MgCdZn₅O₇ (space group R3m) was studied in HSE06, where its computed E_g equals 1.96 eV.